DFT results

crystal & symmetry & system & functional & remark & result \\
\hline
LuGe2 & Cmcm & axes c < a < b & r2SCAN & - & a 3.948 angstrom; unit cell dimension b 15.801 angstrom; unit cell dimension c 3.840 angstrom \\
a-InGaZnO$_{4}$ (cooling rate 270 K/ps) & - & Ga atom (with a share of the trapped electrons; neighbours O at 1.90, 1.95 and 1.97 Å; nearest metal In at 2.76 Å; 1.08 Å from the defect) at an O vacancy (charge 0; the missing O was bonded to 2 In and 1 Ga; nearest metals Ga at 1.1 Å, In at 2.0 Å, In at 3.0 Å, Zn at 3.2 Å and In at 3.6 Å) & HSE06 ΔSCF on r²SCAN geometries & not checked against measurements; a learned potential made the glass; includes a lasting rearrangement of the glass & Ga 2p XPS binding energy shift vs. the mean over Ga atoms in the defect-free film -0.61 eV \\